{"formula": "triclinic NaLa(SO4)2", "sg": "P-1, #2", "xc": "r2SCAN+rVV10", "ΔEf [eV per atom]": -2.31}
{"formula": "monoclinic Cu3MgFe2O8", "sg": "C2/m, #12", "xc": "r2SCAN+U", "bulk modulus B [GPa]": 184}